Pd₂C (No. 162) by the learned potential PET-MAD, at its own relaxed structure and not DFT's => V_0 (MLIP-relaxed structure) 13.31 Å³/atom, MLIP formation energy (MLIP-relaxed structures) 0.053 eV/atom, ML-potential decomposition energy (negative if stable, all structures relaxed with the same potential) 53 meV atom⁻¹
SnCo₂Sc (No. 139), double counting: fixed, bands: pbesol, kelvin: 600 by PBEsol+DMFT at 600 K with a fixed double counting, paramagnetic => paramagnetic DMFT band gap 0.0 eV, DMFT mass enhancement 1.88, DMFT Sommerfeld coefficient C_el/T per formula unit 31.3 mJ/(mol K²), largest persistent on-site moment along one axis in the paramagnetic DMFT solution 0.50 μ_B, largest instantaneous local magnetic moment along one axis from DMFT 1.43 μ_B
Al₄Mn₃WSi₄ (No. 129), double counting: fixed, bands: pbesol, kelvin: 600 by PBEsol+DMFT at 600 K with a fixed double counting, paramagnetic => paramagnetic DMFT band gap 0.0 eV, DMFT mass enhancement 1.03, DMFT Sommerfeld coefficient C_el/T per formula unit 3.6 mJ/(mol K²), long-time local moment from DMFT 0.07 μ_B, largest instantaneous local magnetic moment along one axis from DMFT 1.77 μ_B
Ta4Mn5CoAl2 (P-4m2), (113) surface by DFT (r2SCAN) => E_vac − E_F 4.6 eV
Au₂BaSiS₄ (No. 89) by DFT (r2SCAN) => atomic volume 24 Å³/atom
WTiS₄ (No. 8) by r2SCAN+rVV10 (remark: the magnetic order is undecided) => largest atom-resolved magnetic moment 0.34 μ_B, saturation magnetization 0.01 T, abs(P(E_F)) 30 %, energy gain of the FM state over the most stable alternative spin configuration 0.0 meV per magnetic atom
colquiriite-type FeCaLiF₆ by hybrid DFT (HSE06) => computed direct gap E_g^dir 5.42 eV, density ρ 3.19 g cm⁻³, energy above the convex hull of competing phases -15 meV atom⁻¹
strontium chromite (SrCrO₃) (No. 20) by r2SCAN+U => ΔE_f -2.6 eV/atom